DFT results

tetragonal Li₂Mg₃As₂S (P4/mmm) was studied in PET-OMAD-S (machine-learned potential), where its lowest optical phonon at the zone centre (negative if imaginary) equals 78.88 cm⁻¹.